Calculated properties

formula, case, method, remark, penetration of the Fermi level into the valence band of the impurity-free host with as many holes in a uniform negative background [eV]
SiGe (F-43m) at 6.25% Ga occupancy of the Si site (1.5×10²¹ Ga atoms per cm³), "chemically ordered alloy, periodic neutral impurities, r2SCAN lattice of the undoped host, spin-orbit coupling neglected", HSE06 on r2SCAN geometries, not checked against measurements, 0.450
4H-SiC (P63mc) with Ga on 0.781% of the Si sites (3.8×10²⁰ cm⁻³), "periodic array of neutral dopants, site beside 4 C (hexagonal), at the undoped r2SCAN lattice, site symmetry 3m, no spin-orbit coupling", TASK on r2SCAN geometries, "not checked against measurements; another form is close in energy, and other methods may prefer it", 0.087